First-principles data

At the harmonic transition-state theory on r²SCAN+rVV10//rev-vdW-DF2 level, the surface reaction SiHF2* → SiHF* + F* on the Ni-terminated δ-Ni2Si(100) surface (axes b < a < c) (remark: the same calculation in rev-vdW-DF2 missed its lab check on barriers) shows a log10 k_fwd (s⁻¹) at 200 °C of 1.6, a log10 k_fwd (s⁻¹) at 300 °C of 3.5, a log10 k_fwd (s⁻¹) at 400 °C of 4.9 and a log10 of the reverse reaction rate per site in s⁻¹ at unit coverages and 300 °C of 9.4. According to harmonic transition-state theory on r²SCAN+rVV10//rev-vdW-DF2, *AlCl2F → *AlClF + *Cl on Al3Ta(110) (Al-terminated) (remark: the same calculation in rev-vdW-DF2 missed its lab check on barriers) has a log10 k_fwd (s⁻¹) at 200 °C of 5.2, a log10 k_fwd (s⁻¹) at 300 °C of 6.5, a log10 k_fwd (s⁻¹) at 400 °C of 7.5, a log10 of the reverse reaction rate per site in s⁻¹ at unit coverages and 300 °C of 11.8 and a log₁₀ of the surface reaction probability per collision from the gas phase at 300 °C of 0.0. According to harmonic transition-state theory on rev-vdW-DF2, the surface dissociation step C2H2(ad) → 2 CH(ad) on ruthenium(0001) (remark: this method missed its lab check on barriers) has a log10 k_fwd (s⁻¹) at 200 °C of 4.7, a log10 k_fwd (s⁻¹) at 300 °C of 6.2, a log10 k_fwd (s⁻¹) at 400 °C of 7.2, a log10 of the reverse reaction rate per site in s⁻¹ at unit coverages and 300 °C of 2.1 and a log₁₀ of the surface reaction probability per collision from the gas phase at 300 °C of 0.0. At the harmonic transition-state theory on RPBE//rev-vdW-DF2 level, the RhF* → Rh* + F* step on Si-terminated RhSi(011), a MnP-type structure indexed with b < a < c (remark: a bond is so stretched that an adsorbate may be little more than its pieces) shows a log10 k_fwd (s⁻¹) at 200 °C of 9.6, a log10 k_fwd (s⁻¹) at 300 °C of 10.1 and a log10 k_fwd (s⁻¹) at 400 °C of 10.4. At the harmonic transition-state theory on optB88-vdW//rev-vdW-DF2 level, the splitting of CH2CHN(CH2)CH2* into CH2CHNCH2* and CH2* on the NiSi2(111) surface with silicon as the outermost layer (remark: the same calculation in rev-vdW-DF2 missed its lab check on barriers) shows a log10 k_fwd (s⁻¹) at 200 °C of 0.2, a log10 k_fwd (s⁻¹) at 300 °C of 2.6, a log10 k_fwd (s⁻¹) at 400 °C of 4.3 and a log10 of the reverse reaction rate per site in s⁻¹ at unit coverages and 300 °C of 5.5. According to harmonic transition-state theory on optB88-vdW//rev-vdW-DF2, AlI2* -> AlI* + I* on γ-TiAl(110) with Al termination (remark: the same calculation in rev-vdW-DF2 missed its lab check on barriers) has a log10 k_fwd (s⁻¹) at 200 °C of 10.1, a log10 k_fwd (s⁻¹) at 300 °C of 10.5, a log10 k_fwd (s⁻¹) at 400 °C of 10.8 and a log10 of the reverse reaction rate per site in s⁻¹ at unit coverages and 300 °C of 11.8. At the harmonic transition-state theory on rev-vdW-DF2 level, the reaction Rh(hfac)(CO)2* + O* → Rh(CO)2* + CF3C(O)2CHC(CF3)O* on Rh(211) (hfac: hexafluoroacetylacetonate) (remark: this method missed its lab check on barriers; the path may rise further; the barrier may be too low, as DFT didn't follow the whole path; a much lower path may exist; only an estimate, as no saddle converged) shows a log10 of the site-normalized forward rate constant in s⁻¹ at unit coverages, 200 °C of -1.9, a log10 of the site-normalized forward rate constant in s⁻¹ at unit coverages, 300 °C of 0.6, a log10 of the site-normalized forward rate constant in s⁻¹ at unit coverages, 400 °C of 2.3 and a log10 of the reverse reaction rate per site in s⁻¹ at unit coverages and 300 °C of 5.6. At the harmonic transition-state theory on RPBE//rev-vdW-DF2 level, CH3CH* → CH3* + CH* on Cu(111) shows a log10 k_fwd (s⁻¹) at 200 °C of -1.9, a log10 k_fwd (s⁻¹) at 300 °C of 0.6, a log10 k_fwd (s⁻¹) at 400 °C of 2.4 and a log10 of the reverse reaction rate per site in s⁻¹ at unit coverages and 300 °C of 8.3. At the harmonic transition-state theory on r²SCAN+rVV10//rev-vdW-DF2 level, *SiH3F → *SiH3 + *F on NbSi2(10-12) (Si-terminated) (remark: the same calculation in rev-vdW-DF2 missed its lab check on barriers) shows a log10 k_fwd (s⁻¹) at 200 °C of 6.5, a log10 k_fwd (s⁻¹) at 300 °C of 7.6, a log10 k_fwd (s⁻¹) at 400 °C of 8.3, a log10 of the reverse reaction rate per site in s⁻¹ at unit coverages and 300 °C of 6.2 and a log₁₀ of the surface reaction probability per collision from the gas phase at 300 °C of -0.2. According to harmonic transition-state theory on r²SCAN+rVV10//rev-vdW-DF2, the surface reaction CH3CHCH2* → CH2CHCH2* + H* on the Si-terminated IrSi(011) surface (axes b < a < c) (remark: the same calculation in rev-vdW-DF2 missed its lab check on barriers) has a log10 k_fwd (s⁻¹) at 200 °C of 6.5, a log10 k_fwd (s⁻¹) at 300 °C of 7.7, a log10 k_fwd (s⁻¹) at 400 °C of 8.6, a log10 of the reverse reaction rate per site in s⁻¹ at unit coverages and 300 °C of 4.0 and a log₁₀ of the surface reaction probability per collision from the gas phase at 300 °C of 0.0. At the harmonic transition-state theory on optB88-vdW//rev-vdW-DF2 level, *AlH(CH3)2Cl → *AlH(CH3)2 + *Cl on Al3Ti(110) (Al-terminated) (remark: the same calculation in rev-vdW-DF2 missed its lab check on barriers) shows a log10 k_fwd (s⁻¹) at 200 °C of 10.2, a log10 k_fwd (s⁻¹) at 300 °C of 10.7, a log10 k_fwd (s⁻¹) at 400 °C of 11.0 and a log10 of the reverse reaction rate per site in s⁻¹ at unit coverages and 300 °C of 11.3. At the harmonic transition-state theory on rev-vdW-DF2 level, the reaction SiBr2Cl* → SiBr2* + Cl* on Si-terminated C54-TiSi2(111) (remark: this method missed its lab check on barriers) shows a log10 k_fwd (s⁻¹) at 200 °C of 10.5, a log10 k_fwd (s⁻¹) at 300 °C of 10.9, a log10 k_fwd (s⁻¹) at 400 °C of 11.2 and a log10 of the reverse reaction rate per site in s⁻¹ at unit coverages and 300 °C of 11.2. According to harmonic transition-state theory on rev-vdW-DF2, the conversion of adsorbed Ir(CH2CHCH2)3 and adsorbed hydrogen into adsorbed Ir(CH2CHCH2)2 and adsorbed CH3CHCH2 on Ir(211) (remark: this method missed its lab check on barriers; a much lower path may exist; only an estimate, as no saddle converged) has a log10 of the site-normalized forward rate constant in s⁻¹ at unit coverages, 200 °C of -5.3, a log10 of the site-normalized forward rate constant in s⁻¹ at unit coverages, 300 °C of -2.0, a log10 of the site-normalized forward rate constant in s⁻¹ at unit coverages, 400 °C of 0.4 and a log10 of the reverse reaction rate per site in s⁻¹ at unit coverages and 300 °C of -8.2. At the harmonic transition-state theory on rev-vdW-DF2 level, PH* + * → H* + P* on Al/Rh-terminated RhAl(110), with * a surface site (remark: this method missed its lab check on barriers) shows a log10 k_fwd (s⁻¹) at 200 °C of 11.2, a log10 k_fwd (s⁻¹) at 300 °C of 11.6, a log10 k_fwd (s⁻¹) at 400 °C of 11.9 and a log10 of the reverse reaction rate per site in s⁻¹ at unit coverages and 300 °C of 9.5. According to harmonic transition-state theory on optB88-vdW//rev-vdW-DF2, the reaction SiCH3* + H* → CH4* + Si* on Mo(110) (remark: the same calculation in rev-vdW-DF2 missed its lab check on barriers; only an estimate, as no saddle converged) has a log10 of the site-normalized forward rate constant in s⁻¹ at unit coverages, 200 °C of -4.6, a log10 of the site-normalized forward rate constant in s⁻¹ at unit coverages, 300 °C of -1.7, a log10 of the site-normalized forward rate constant in s⁻¹ at unit coverages, 400 °C of 0.3 and a log10 of the reverse reaction rate per site in s⁻¹ at unit coverages and 300 °C of 2.8. According to harmonic transition-state theory on optB88-vdW//rev-vdW-DF2, the conversion of adsorbed Ni(tmeda)Cl2 and adsorbed AlCl3 to adsorbed Ni(tmeda)Cl and adsorbed AlCl4 on the Al/Ni termination of NiAl(110) (tmeda: tetramethylethylenediamine) (remark: the same calculation in rev-vdW-DF2 missed its lab check on barriers; the path may rise further; a lower minimum lies just before the saddle; only an estimate, as no saddle converged; further bonds break past the saddle) has a log10 of the site-normalized forward rate constant in s⁻¹ at unit coverages, 200 °C of 7.8, a log10 of the site-normalized forward rate constant in s⁻¹ at unit coverages, 300 °C of 8.5 and a log10 of the site-normalized forward rate constant in s⁻¹ at unit coverages, 400 °C of 9.0.